Compound	Symmetry	Case	expt.	Method	Transverse elastic wave velocity in the polycrystal [km s⁻¹]	Debye temperature (elastic) [K]
cubic ordered ZnTe0.25S0.75	P-43m	-	-	PBEsol	2.559	307.4
tetragonal ordered Ba0.5Ca0.5S	P4/mmm	-	-	PBEsol	2.911	318.3
rhombohedral ordered Sc0.5Ga0.5N	R-3m	(0001) biaxial strain, ε = +0.5%	-	PBEsol	4.203	641.0
cubic ordered YZn0.5Hg0.5	Fm-3m	-	-	PET-OMAD-S (machine-learned potential)	1.911	222.5
cubic Ti3InN4	Pm-3m	-	-	PET-OMAD-S (machine-learned potential)	4.624	706.4
wurtzite BAs	P63mc	-	BAs (zincblende, F-43m): Debye temperature = 800 K	PBE	4.981	675.8
zinc-blende Sn0.5Ge0.5	-	-	-	PET-OMAD-S (machine-learned potential)	2.118	230.0
Ga2AlP2N	I-4m2	-	-	LDA	3.794	491.8
cubic BaPb3Se4	Pm-3m	-	-	PBEsol	1.835	195.5
RbKH2	P4/mmm	-	-	PET-OMAD-S (machine-learned potential)	2.128	242.4
Cs2RbI3	P-3m1	-	-	LDA	1.445	137.5
AgIr3	Pm-3m	-	-	PET-OMAD-S (machine-learned potential)	2.417	329.6
cubic Fe3Ag	Pm-3m	-	-	EAM (force field)	2.256	314.5
tetragonal ordered InSb0.5As0.5	P-4m2	-	-	PET-OMAD-S (machine-learned potential)	1.960	206.5
tetragonal BaPbF4	P4/mmm	-	-	PBEsol	1.959	249.4
Ga2AlN3	I-4m2	-0.5% biaxial strain in the (001) plane	-	PBEsol	4.571	680.1
cubic Zr3TiNi4Sn4	P-43m	-	-	PET-OMAD-S (machine-learned potential)	2.981	375.1
SiGe	P-6m2	-1.2% biaxial strain in the (10-10) plane	-	PBEsol	3.748	449.4
tetragonal GaB2N2P	I-4m2	-	-	LDA	6.212	968.7
cubic ordered K1.75Na0.25S	P-43m	-	-	PET-OMAD-S (machine-learned potential)	2.290	240.7
cubic ordered K0.75Li0.25I	Pm-3m	-	-	PBEsol	1.435	139.6
tetragonal LaScP2	P4/mmm	-	-	PET-OMAD-S (machine-learned potential)	2.750	321.7
cubic Rb4ClF3	Pm-3m	-	-	PBEsol	1.849	206.1
tetragonal HgAlGaS4	I-4	-	-	LDA	2.265	270.8